Computed values

- orthorhombic Ti13Si3 (Pmm2): r2SCAN magnetization M 0.0 μB per atom
- Ba2Tb2Cu2Ti2O11 (P4/mmm): HSE06 (remark: 4f levels left out) computed E_gap 2.8 eV
- ThCr2Si2-type BaRh2As2: r2SCAN ⟨V_Bader⟩(Ba) 26.5 Å3, ⟨V_Bader⟩(Rh) 18.2 Å3, ⟨V_Bader⟩(As) 22.0 Å3
- monoclinic CsHSeO4 (P21/c): r2SCAN shifted to the HSE06 gap photon energy at which the direct absorption coefficient reaches 1 μm⁻¹ 6.59 eV, computed absorption onset relative to the band gap 0.62 eV, photon energy at which the direct absorption coefficient reaches 10 μm⁻¹ 7.13 eV, coefficient of direct absorption for 589 nm light 0.00 per μm, photovoltaic efficiency limit of a 0.5 μm film from direct optical transitions 0.0 %
- tetragonal Hf3Pd4Sb4 (I-42m): r2SCAN shifted to the HSE06 gap long-wavelength refractive index 4.01, electronic part of the relative permittivity (εel) 16.1, refractive index at 589 nm 4.99, birefringence in the long-wavelength limit 0.030, birefringence at a wavelength of 589 nm 0.307, photon energy at which the direct absorption coefficient reaches 1 μm⁻¹ 1.42 eV
- triclinic C16H32In2N4 (P-1): r2SCAN+rVV10 hole effective mass at 6° from the b axis 1.5 m₀, hole effective mass at 7° from the a* axis 2.5 m₀
- Sc3MgC (P63/mmc): r2SCAN Drude plasma frequency 1.98 eV, rms electron group velocity at EF 2.85 ×10⁵ m/s, λ × ρ0 38.1 ×10⁻¹⁶ Ω m², plasma frequency along the direction where it is lowest 1.57 eV, maximum plasma energy ħω_p 2.60 eV, product of resistivity and electron mean free path along the most favourable axis 21.9 ×10⁻¹⁶ Ω m²
- monoclinic C13H8Cu2N3O4 (Cc): r2SCAN+rVV10 elastic stiffness C46 12.3 GPa